{"compound": "perovskite-type BaTiO3 in which lanthanum replaces 2 of the barium atoms and scandium replaces 2 of the titanium atoms in 8 formula units", "system": "one quasi-random cell, stress-free, space group Cm, pseudocubic axes a ≤ b ≤ c", "method": "DFT-PBEsol", "remark": "not checked against measurements; includes local shifts around the defects", "mean Ti polar displacement ⟨ua⟩ [angstrom]": 0.094, "site-averaged Ti polar displacement δb [angstrom]": 0.094, "site-averaged Ti polar displacement δc [angstrom]": 0.106}
{"compound": "bare cubic TaN(100), distorted", "system": "surface Ta atom (bonded to 5 N, and to C of the adsorbate; 0.6 Å below the adsorbate-free surface's top heavy atom; one of 2 alike) beside intact adsorbed CoCp2, coverage 0.65 per nm²", "method": "r2SCAN on r2SCAN+rVV10 geometries", "remark": "the thin slab distorts; the surface is metastable, as it has a lower form; partly dissociated, with a bond stretched by over 18%", "Bader atomic charge q(Ta) in the electronic ground state [e]": 1.90, "Ta Bader charge (core-hole state, incl. hole charge) [e]": 1.38}
{"compound": "amorphous Ga-Zn-O with Ga:Zn = 1:5", "system": "O atom (bonded to 4 Zn; 2.82 Å from the defect) at an O vacancy (charge 0; the missing O was bonded to 1 Ga and 2 Zn; nearest metals Zn at 1.6 Å, Zn at 1.6 Å, Ga at 1.6 Å, Zn at 3.2 Å and Zn at 3.4 Å)", "method": "DFT (r2SCAN)", "remark": "such values missed their lab check; a learned potential made the glass", "oxygen-17 quadrupolar coupling C_Q [MHz]": 2.18, "EFG tensor asymmetry": 0.85}
{"compound": "reaction SiH4* + Cl* → SiH3* + HCl* on Ru(0001) precovered with 5.9 Cl per nm²", "system": "1.02 nm² cell", "method": "optB88-vdW//rev-vdW-DF2", "remark": "the same calculation in rev-vdW-DF2 missed its lab check on clean surfaces' barriers", "reverse barrier referenced to the products adsorbed separately [eV]": 1.03}
{"compound": "(0001)-oriented β-Si3N4 with 6.0 OH and 6.0 NH surface species per nm²", "system": "band of the rock of CH3 bonded to Si (mixed with the torsion of OH bonded to Si; the 3rd highest in wavenumber of 3 such; 3 modes per cell) at the reacting site after the step O-H* + SiMe3(NMe2) → O-SiMe3* + HNMe2, 1.5 nm² cell", "method": "DFT-PBEsol", "remark": "such values missed their lab check in r2SCAN+rVV10; the product may have lower forms; less sure, as it couples to atoms that were held", "intensity-weighted band center in the harmonic approximation [cm⁻¹]": 690}
{"compound": "beta-Ga2O3", "space_group": "C2/m", "system": "Li on Ga's site next to S on O's site, charge +1, spin 1/2, on the Ga site with 4 O at a mean 1.84 Å and the O site with 3 Ga at a mean 1.91 Å, about C1 symmetry, nucleus: O with 3 Ga at 1.84 to 1.97 Å, 2.78 Å from the atom with the most spin", "method": "hybrid DFT (HSE06)", "remark": "this charge is never the stable one", "integrated p spin density inside the atomic PAW sphere [electrons]": 0.062}
{"compound": "amorphous Ga-Zn oxide (Ga:Zn = 1:2)", "system": "O atom (bonded to 1 Ga and 2 Zn; 3.73 Å from the defect) at interstitial H (charge -1; as a hydroxyl; nearest metals Zn at 2.4 Å, Zn at 2.4 Å, Zn at 2.4 Å, Zn at 2.7 Å and Ga at 2.9 Å)", "method": "DFT (r2SCAN)", "remark": "not checked against measurements; a learned potential made the glass; it may ionize in a larger cell; metals trap two of the electrons, and in HSE06 such forms are almost never as stable as charge +1; includes a lasting rearrangement of the glass; without the cell's charged background, about 0.2 eV higher per unit of positive charge; with the core hole its sign may differ", "ΔEB(O 1s, initial state) with respect to the pristine-film O average [eV]": -0.96, "change in the atom's initial-state O 1s binding energy on introducing the defect [eV]": 0.05}
{"compound": "bixbyite In2O3", "space_group": "Ia-3", "system": "Sc on In's site, C2-symmetric In site, charge +2, no free-carrier scattering, 1e20 defects/cm³", "method": "r2SCAN + T-matrix and Boltzmann transport", "remark": "this method missed its lab check on dopants that give free carriers; the defect's scattering is probably a little low", "κL (300 K, defect IFC perturbation only) [W m-1 K-1]": 11.8}
{"compound": "In-Ga-Zn oxide (amorphous, 1:4:1 metal atomic ratio)", "system": "O atom (of a hydroxyl; neighbours Ga at 2.03 Å (which has 5 O), Ga at 2.06 Å (5 O), In at 2.49 Å (5 O); H at 0.983 Å; 0.98 Å from the defect) at interstitial H (charge -1; as a hydroxyl; nearest metals Ga at 2.4 Å, Ga at 2.5 Å, Ga at 2.6 Å, Ga at 3.0 Å and In at 3.1 Å)", "method": "LAK ΔSCF on r2SCAN geometries", "remark": "a learned potential made the glass; metals trap two of the electrons, and in HSE06 such forms are almost never as stable as charge +1; without the cell's charged background, about 0.2 eV higher per unit of positive charge", "EB(O 1s) − ⟨EB(O 1s, defect-free film)⟩ [eV]": 1.45}
{"compound": "Al3Hf", "space_group": "I4/mmm", "system": "free-standing 2.35 nm thick (112) film, D022 structure, 10 atomic layers", "method": "RPBE on rescaled r2SCAN geometries", "N(EF) [states/(eV atom)]": 0.419}
{"compound": "pristine RuO2(110)", "system": "ordered monolayer of the sulfonic acid C8H18O3S (R-SO3H → RSO3* + H*, R = octyl, H* on a surface anion), 3.4 molecules per nm², 2 per cell", "method": "rev-vdW-DF2", "remark": "this kind of calculation missed its lab check; r2SCAN+rVV10's magnetism here may be an artefact; such changes were mostly too negative; without spin, though the layer may be magnetic", "work function shift ΔΦ on coating [eV]": -0.14}
{"compound": "reaction Si3H8* + F* → SiH3SiH2SiH2* + HF* on Si-terminated PtSi(011) (axes b < a < c) precovered with 5.1 F per nm²", "system": "1.58 nm² cell", "method": "rev-vdW-DF2", "silicon-hydrogen distance in the activated complex (bond being broken) [angstrom]": 2.18, "TS H···F distance (bond formation) [angstrom]": 1.60, "ν‡ (magnitude of the imaginary frequency, fixed slab) [cm⁻¹]": 434, "net charge on the adsorbate at the saddle point (Bader partitioning) [e]": 0.01, "ZPE difference between transition state and initial state [eV]": -0.08}
{"compound": "reaction Al(CH3CH(CH2)CH3)2* + Ti(N(CH3)2)2Cl2* → Al(CH3CH(CH2)CH3)2Cl* + Ti(N(CH3)2)2Cl* on Al-terminated Al3Ti(110)", "method": "RPBE//rev-vdW-DF2", "remark": "this method puts whole depositions too far uphill", "reaction energy relative to isolated adsorbed species, without coadsorbate interactions [eV]": 0.03}
{"compound": "gaseous Sb(iPr)Cl2", "system": "name: dichloro(isopropyl)antimony", "method": "binary-encounter-Bethe (BEB) theory on G0W0 levels//ωB97X-D3(BJ)", "remark": "not checked against measurements", "electron-impact TICS at 70 eV [Å²]": 20.3, "electron-impact TICS at 100 eV [Å²]": 19.3, "electron-impact TICS at 200 eV [Å²]": 14.7, "electron-impact TICS at 500 eV [Å²]": 8.38, "electron-impact TICS at 1000 eV [Å²]": 5.01}
{"compound": "amorphous GeSe", "system": "reaction Ge-Ge + NH3 → Ge-NH2 + H-Ge of one molecule with one Ge-Ge bond, at one 2.47 Å bond picked as typical, with the attacked Ge bonded to 2 Se and 2 Ge, and the leaving Ge to 2 Se and 2 Ge at angles of 91°, 102° and 151° to the bond", "method": "rev-vdW-DF2 on r2SCAN+rVV10 geometries", "remark": "not checked against measurements; a learned potential made the glass", "initial-state energy (molecule next to the bond) referenced to the free gas and the bare glass [eV]": 0.00}
{"compound": "Zr(NEtMe)4 adsorbed on Si(100)-(2×1), with one NH2 and one H on each dimer, and every NH2 on the same side of the row", "system": "coverage 0.42 per nm², intact", "method": "rev-vdW-DF2//r2SCAN+rVV10", "remark": "not checked against measurements", "adsorption energy, negative when adsorption is favourable [eV]": -0.81}
{"compound": "Co(0001) (clean surface)", "system": "surface Co atom (bonded to 9 Co, and to Al of the adsorbate; level with the adsorbate-free surface's top heavy atom; one of 3 alike) beside reacted AlHMe2 (split into CH3Al (on Co), H (on Co) and CH3 (on Co)), coverage 1.19 per nm²", "method": "r2SCAN+rVV10", "remark": "other products may be lower", "d_min(Co–Co) [angstrom]": 2.39, "d_max(Co–Co) [angstrom]": 2.50, "interatomic distance of the Co-Al bond (substrate to adsorbate) [angstrom]": 2.40}
{"compound": "V_O near the a-La2O3/a-SiO2 interface", "system": "1.8 Å into the amorphous La2O3 from interface 1", "method": "HISS", "remark": "one site in one model; a metastable level in HSE06; the glass itself may hold the carrier; a nearby site is lower; a lower state of another sort isn't counted; the same calculation in HSE06 missed its lab check", "(+1/0) charge transition level above the a-La2O3 VBM [eV]": 4.72}
{"compound": "tetragonal zinc orthostannate", "space_group": "#91", "system": "W_i", "method": "DFT (r2SCAN)", "remark": "the spin is unsure; a lower state may be missing; the guest may have taken a host atom's site; this charge state isn't settled", "W site-projected magnetic moment inside the PAW augmentation sphere, defect charge +5 [μ_B]": 0.83, "W site-projected magnetic moment inside the PAW augmentation sphere, defect charge +4 [μ_B]": 1.67}
{"compound": "α-cristobalite SiO2(101) with 4.9 single silanols per nm²", "system": "reaction O-Ni(iPr-amd)* + H2 → O-NiH* + HiPr-amd (co-reactant's ligand exchange; following O-H* + Ni(iPr-amd)2 → O-Ni(iPr-amd)* + HiPr-amd; the grafted Ni is bonded to one O and one OH of the surface; iPr-amd = N,N'-diisopropylacetamidinato), 1.63 nm² cell", "method": "r2SCAN+rVV10", "remark": "the reference surface isn't in its lowest form; the reference surface relaxed to a lower form; the saddle may be that of another motion", "Bader charge on the reacting Ni atom in the transition state [e]": 1.08}
{"compound": "cubic gallium antimonide", "space_group": "#216", "system": "Ga PKA, bonded to 4 Sb, 144-atom cell at 0 K, kicked along [-1 0.15 0.55], 46° from pointing at a bonded neighbour, on a line that passes 1.2 Å from the Sb atom 4.9 Å ahead", "method": "r2SCAN molecular dynamics", "peak kinetic energy of any non-PKA atom (20.6 eV recoil) [eV]": 8.1, "peak kinetic energy of any non-PKA atom (22.6 eV recoil) [eV]": 9.6, "peak kinetic energy of any non-PKA atom (24.8 eV recoil) [eV]": 11.4, "peak kinetic energy of any non-PKA atom (27.1 eV recoil) [eV]": 13.2, "peak kinetic energy of any non-PKA atom (29.7 eV recoil) [eV]": 15.3}
{"compound": "cubic molybdenum", "space_group": "#229", "system": "interstitial C paired with Ni substituting for Mo, 108-site supercell, 1.83 Å apart, sharing 4 host neighbours, C beside 5 Mo", "method": "DFT (r2SCAN)", "remark": "not checked against measurements; the interaction reaches far, so further shells and periodic images may matter", "binding energy Eb (positive values indicate an attractive interaction) [eV]": 1.166}
{"compound": "amorphous In-Ga oxide (In:Ga = 1:1)", "system": "In atom (bonded to 6 O; 3.59 Å from the defect) at an O vacancy with one H 3.2 Å away (charge -1; as H on metal; the missing O was bonded to 1 In and 2 Ga; the metals nearest to the vacant site are In at 1.7 Å, Ga at 1.7 Å, Ga at 2.2 Å, Ga at 2.6 Å and Ga at 3.5 Å)", "method": "LAK on r2SCAN geometries", "remark": "such values missed their lab check, which had only other elements; a learned potential made the glass; metals trap two of the electrons, and in HSE06 such forms are almost never as stable as charge +1; includes a lasting rearrangement of the glass", "¹¹⁵In NQCC (C_Q) [MHz]": -243}
{"compound": "zinc-blende SiGe", "space_group": "#216", "system": "W_i, an ordered alloy, charge +1, spin 1/2, about C3v symmetry, nucleus: Ge with 4 Si at 2.40 to 2.52 Å and 1 W at 2.79 Å, 2.79 Å from the atom with the most spin, mean of 3 alike", "method": "PBEsol on HSE06 geometries", "remark": "sensitive to the k-mesh", "Voronoi atomic spin population ρ [electrons]": 0.038}
{"compound": "O vacancy with added N near the interface of monoclinic HfO2(001) on amorphous SiO2", "system": "0.8 Å into the monoclinic HfO2 from interface 2", "method": "hybrid DFT (HSE06)", "remark": "one site in one model; the passivant doesn't stay bonded at the defect", "total spin magnetic moment (q = +4) [μ_B]": 1, "d_min of the N atom (bond to O, q = +4) [angstrom]": 1.134, "IAO charge of the N atom, charge state +4 [e]": 0.17, "max. Hirshfeld spin per atom (N, q = +4) [μ_B]": 0.53}
{"compound": "In-Ga-Zn oxide (amorphous, 4:1:1 metal atomic ratio)", "system": "nearest metal to an H on metal at interstitial H (charge -1)", "method": "LAK ΔSCF on r2SCAN geometries", "remark": "not checked against measurements; a learned potential made the glass; some sites include a lasting rearrangement of the glass; most sites probably have a lower form", "Zn 2p binding energy shift scatter (1σ, 10 sites where the selected atom is Zn) [eV]": 0.20}
{"compound": "Cu substituting for Ni at the Si-terminated NiSi2(111)/N-terminated TiN(111) coincidence interface", "system": "one solute atom per 0.88 nm², matched at 7:12 surface cells, rotated by 10.9°, TiN strained by -2.8% and -2.8%", "method": "DFT-PBEsol", "remark": "not checked against measurements; an idealized interface, with no sites tried inside the TiN", "E_seg at the most stable segregation site, relative to a substitutional site in bulk NiSi2 (negative if bound) [eV]": -0.86}
{"compound": "tetragonal copper dialuminide", "space_group": "#140", "system": "S at a vacancy of Al near Al on Cu's site", "method": "DFT (r2SCAN)", "Ω_rel (supercell size: 192 sites) [Å3]": 14.1, "distance from the point-defect atom to the closest aluminum atom [angstrom]": 2.34}
{"compound": "H-transfer step from adsorbed CH3CHCHC to the Ir(100) surface, CH3CHCHC* → CH3CCHC* + H*", "method": "RPBE//rev-vdW-DF2", "remark": "not checked against measurements", "reaction energy relative to isolated adsorbed species, without coadsorbate interactions [eV]": -0.05}
{"compound": "bare Ge(100), with buckled dimers (p(2×2))", "system": "Ta atom (bonded to 5 Cl, and to Ge of the surface) of intact adsorbed TaCl5, coverage 0.78 per nm²", "method": "HSE06 ΔSCF on r2SCAN+rVV10 geometries", "remark": "its lab check passed, but had no case like this; its calibration, in a metal, may not carry over; less sure, as electrons probably drifted into a level that the hole pulls down; less sure for a transition metal in a compound", "Ta 4f7/2 binding energy (referenced to the vacuum level of the adsorbate-free surface, calibrated to one measured line) [eV]": 30.61}
{"compound": "gaseous RhCp(CO)(thf)", "system": "name: carbonyl(cyclopentadienyl)(tetrahydrofuran)rhodium", "method": "binary-encounter-Bethe (BEB) theory on G0W0 levels//ωB97X-D3(BJ)", "remark": "not checked against measurements", "k_ion (Maxwellian electrons, kBT = 2 eV) [m³/s]": 2.5e-15, "k_ion (Maxwellian electrons, kBT = 3 eV) [m³/s]": 1.3e-14, "k_ion (Maxwellian electrons, kBT = 5 eV) [m³/s]": 6.3e-14, "k_ion (Maxwellian electrons, kBT = 10 eV) [m³/s]": 2.7e-13}
{"compound": "monoclinic zirconium dioxide", "space_group": "#14", "system": "N_O-Ta_Zr complex, charge +1, spin 1/2, on the O site with 3 Zr at a mean 2.09 Å, about C1 symmetry, nucleus: O with 1 Ta at 1.93 Å and 2 Zr at 2.17 to 2.24 Å, 2.67 Å from the atom with the most spin", "method": "hybrid DFT (HSE06)", "remark": "this charge is never the stable one", "¹⁷O Fermi contact term [MHz]": -15.1, "axial component of the ¹⁷O hyperfine tensor, (A∥ − A_iso)/2 [MHz]": -9.86, "CQ(¹⁷O) [MHz]": -1.54, "asymmetry parameter of the electric-field-gradient (EFG) tensor": 0.68, "Voronoi atomic spin population ρ [electrons]": 0.058, "s-orbital spin population in the atom's PAW sphere [electrons]": 0.002}